Task: estimate the r²SCAN result for Mo3Ir5 (No. 38).
Answer: shortest Ir–Ir bond length 2.70 angstrom and Mo–Ir nearest-neighbor distance 2.71 angstrom

Q: What does r2SCAN+rVV10 give for WO(Se2O5)(SeO3) (No. 9)?
A: The Se–O nearest-neighbor distance is 1.61 angstrom and the W–O nearest-neighbor distance is 1.72 angstrom.

Task: estimate the r²SCAN result for SrCa19 (P4/mmm).
Answer: shortest Ca–Ca bond length 3.93 angstrom and Sr–Ca nearest-neighbor distance 3.95 angstrom

Task: estimate the r2SCAN+rVV10 result for CsPbCl5 (No. 71).
Answer: Pb–Cl nearest-neighbor distance 2.48 angstrom and Cs–Cl nearest-neighbor distance 3.61 angstrom